First-principles data

rhombohedral Y3ScO6 in R-3, Mn atom occupying an Y lattice site, 16.7% Mn-doped by LDA => net μ_spin per cell 4 Bohr magnetons, highest spin moment of any atom 3.092 Bohr magnetons
YFeB in P4/nmm by PBEsol => formation enthalpy -0.43 eV atom⁻¹
SrZrCu10 in Pmmm, neutral missing copper atom (VCu) (site 4 of 5), simulation box of 24 atoms by PBEsol => near-Fermi-level density of states (DOS, window half-width ≈ 0.4 eV) 0.563 states/eV per atom
HfNb2N (100) in P4/nmm, thickness t = 4.9 Å by r²SCAN => near-Fermi-level density of states (DOS, window half-width ≈ 0.2 eV) 0.687 states/eV per atom
V3Ru2 (110) in P4/mmm, thickness t = 8.4 Å by r²SCAN+rVV10 => calculated energy band gap 0.00 eV
MgPb3SnS5 in R3m by PET-MAD-S 1.6 (machine-learned potential) (remark: without LO-TO splitting) => highest Γ-point phonon frequency 298 cm^-1
CuAu3In5Sn3 in Cm by MACE-MPA-0 (machine-learned potential) => isotropic shear modulus μ (Hill approximation) 16.30 GPa, E_Hill 44.79 GPa, frequency of the highest optical mode at Γ in the computed cell 137.0 cm^-1, alloy formation enthalpy from the I-42m parent compounds Au4In5Sn3 and Cu4In5Sn3 3.322 meV/atom, Poisson's ratio (Voigt–Reuss–Hill average) 0.374, longitudinal wave velocity of the polycrystalline aggregate 3.011 km s⁻¹
Ir7Co in Fm-3m, rhodium-for-cobalt substitution (RhCo), 1 out of 4 by PBEsol (remark: doubtful) => net μ_spin per cell 5.239 Bohr magnetons
alpha-B, manganese at a substitutional site (MnB) (6-fold site), 1 out of 48 by GW (G0W0 from r²SCAN) => calculated largest spacing between adjacent energy levels near the Fermi level 0.571 eV, calculated energy gap between occupied and unoccupied states 0.571 eV; vs observed: undoped B (phase not stated): band gap = 1.55 eV (298 K)
YZnSbO (100) in P4/nmm, thickness t = 4.0 Å by HSE06 => E_vac − E_VBM 3.84 eV
Fe5Si in P4/mmm by mBEEF => near-Fermi-level density of states (DOS, window half-width ≈ 0.2 eV) 0.516 states/eV per atom, spin polarization near the Fermi level -34.58 %, highest spin moment of any atom 2.699 Bohr magnetons
TaZn7 in Fm-3m, indium-for-zinc substitution (InZn) (next to 12 Zn), 1 out of 28 by SG4 => near-Fermi-level density of states (DOS, window half-width ≈ 0.4 eV) 0.334 states/eV per atom
KRbCa2As2 in P4mm by r²SCAN => harmonic mean of the directional hole effective masses 1.174 mₑ, median optical transition energy E_med 4.205 eV
Mg5Y3 in Cmmm, zinc-for-magnesium substitution (ZnMg) (site 3 of 3), 1 out of 20 by HSE06 => near-Fermi-level density of states (DOS, window half-width ≈ 0.4 eV) 0.614 states/eV per atom
Pb4SeTeS2 in Cmmm by AM05 (remark: doubtful: the gap is so narrow that the bands may be crossed or inverted) => calculated energy band gap 0.04 eV
HfFeAl5 in P4/mmm by PBEsol => near-Fermi-level density of states (DOS, window half-width ≈ 0.4 eV) 0.406 states/eV per atom
FeRh2Ge in I4/mmm by r²SCAN => formation enthalpy -0.40 eV atom⁻¹
ZrTaC2 (010) in C2/m, thickness t = 6.4 Å by PBEsol => ⟨dNN⟩ 2.133 Å, z_max − z_min of the slab's atomic positions 4.801 Å, shortest interatomic distance d_min 2.045 Å
Pb2FeBiO6 (010) in C2/m, thickness t = 11.3 Å by PBEsol (remark: not the ground state) => highest spin moment of any atom 2.084 Bohr magnetons
Mn2Pd3Au6 (001) in C2/m, thickness t = 9.8 Å by WC => near-Fermi-level density of states (DOS, window half-width ≈ 0.2 eV) 0.366 states/eV per atom, spin polarization near the Fermi level -12.10 %, highest spin moment of any atom 4.273 Bohr magnetons
Sn3SSe5 in P31m by rev-vdW-DF2 => harmonic mean of the directional hole effective masses 0.643 mₑ, isotropic shear modulus μ (Hill approximation) 18.67 GPa, E_Hill 47.04 GPa, elastic stiffness coefficient c11 101.0 GPa, elastic stiffness coefficient c12 28.28 GPa, elastic stiffness coefficient c13 16.59 GPa
AgCu2O4 in C2/c, cadmium-for-copper substitution (CdCu), 1 out of 8 by PBEsol => energy of substitution 0.33 eV
Mn3Rh (111) in Pm-3m, thickness t = 6.2 Å by PBEsol (remark: doubtful) => net magnetic moment μ 0.57 μ_B/atom
Ti2Pd2GaBi (110) in I-42d, thickness t = 4.3 Å by PBEsol => E_vac − E_VBM 4.23 eV
ZrWSi in Pnma by r²SCAN+rVV10 (remark: doubtful: it includes the strain energy of another functional's geometry) => formation enthalpy -0.69 eV atom⁻¹
Nb12InSb3 in Pmmm by r²SCAN => near-Fermi-level density of states (DOS, window half-width ≈ 0.4 eV) 0.924 states/eV per atom
Co4PdPt5Ni2 in P1 by PBEsol+DMFT => largest paramagnetic-state d-shell local moment at long times 1.517 Bohr magnetons, max. instantaneous d moment 1.882 Bohr magnetons, quasiparticle mass renormalisation 2.999
Lu2Sn2O7 in Fd-3m, Ti substituting for Lu, 1 in 8 by rMS-RPBEl => calculated largest spacing between adjacent energy levels near the Fermi level 2.388 eV, calculated energy gap between occupied and unoccupied states 0.636 eV
W2Cr (001) in Cmcm, thickness t = 6.5 Å by r²SCAN => work function 4.91 eV
Lu2FeS4 in Fd-3m by HSE12 => highest spin moment of any atom 3.556 Bohr magnetons
Pd3Pt3Ge8 in P2/m by PBEsol => near-Fermi-level density of states (DOS, window half-width ≈ 0.4 eV) 0.342 states/eV per atom, alloy formation enthalpy from the R-3m parent compounds Pt3Ge4 and Pd3Ge4 -2.965 meV/atom
RbAgO2 in Cmcm, (100) surface, 9.3 Å film by LDA (remark: doubtful: it includes the strain energy of another functional's geometry) => surface energy σ 0.25 J/m2